{"compound": "KErSi2O6", "space_group": "C2/c", "method": "DFT (r2SCAN)", "formation energy [eV per atom]": -3.18}